DFT results

| formula | space group | case | theory | remark | result |
|---|---|---|---|---|---|
| Y3BiO | Pm-3m | - | TPSS | - | mean density of states in a window of roughly ±0.4 eV centred on EF 0.990 states/eV per atom |
| Mg3ZnO4 | Cmmm | +1% biaxial strain in the (001) plane | mBJ | - | computed smallest direct gap 5.257 eV |
| BaLaS2F | P4/nmm | - | DFT-PBEsol | - | ΔHf -2.65 eV/atom |
| Co3Ag2Cu3 | P3m1 | - | HSE12s | doubtful: the cell isn't fully relaxed | mean density of states in a window of roughly ±0.2 eV centred on EF 0.314 states/eV per atom; electron spin polarization in an energy window around EF -25.76 %; maximum spin magnetic moment on a single atom 2.412 Bohr magnetons |
| SrNiAgZn | R3m | - | DFT (LDA) | - | mean density of states in a window of roughly ±0.2 eV centred on EF 0.476 states/eV per atom; average Fermi velocity 5.359 10⁵ m/s |
| NaBeP | P6_3/mmc | - | DFT-PBEsol | - | computed bandgap 1.35 eV |
| Ag8In | I4/mmm | - | PBEsol+D3(BJ) | - | mean density of states in a window of roughly ±0.2 eV centred on EF 0.280 states/eV per atom |
| Mg2Zn4SSe2Te3 | Pm | - | DFT-PBEsol | - | V/N 25.9 Å³/atom |
| zincblende CdTe | - | +2.25% shear strain between [110] and [001] | DFT-r2SCAN | - | average nearest-neighbour interatomic distance 2.834 angstrom; shortest Te–X distance (X in the first shell) 2.834 angstrom; distance from Te to its farthest first-shell neighbor 2.846 angstrom |
| A15 Nb3Au | - | - | DFT-HSE06 | doubtful: it includes the strain energy of another functional's geometry | ΔHf -0.11 eV/atom |
| Be4CdS5 | I-4m2 | - | DFT-PBEsol | - | computed smallest direct gap 2.646 eV |
| Hf2PdSb3 | P-4m2 | - | DFT-r2SCAN | - | ρph(300 K) in the ab plane 30.07 μΩ-cm; ρph(300 K) along c 243.8 μΩ-cm; electron-phonon coupling constant λ 0.626; mean free path le of conduction electrons at room temperature 5.185 nm |
| MgScZr | P3m1 | - | PET-MAD-S 1.6 (machine-learned potential) | - | elastic stiffness c44 20.69 GPa; νH 0.321; isotropic aggregate VP 4.625 km/s; transverse wave speed cT in a polycrystalline solid 2.376 km/s; Debye temperature from elastic constants 275.2 K |
| Al2STeSe | Cc | - | DFT-r2SCAN | - | computed bandgap 2.88 eV |
| In5Al2P7 | R3m | - | DFT-HSE06 | - | computed smallest direct gap 1.898 eV; hole conductivity effective mass (directional harmonic mean) 0.256 m0 |
| LiCd2AlSe4 | I-42m | - | N12 | - | hole conductivity effective mass (directional harmonic mean) 0.393 m0; Hill-averaged shear modulus GH 17.56 GPa; VRH Young's modulus 46.37 GPa; elastic stiffness c11 59.11 GPa; elastic stiffness c12 33.27 GPa |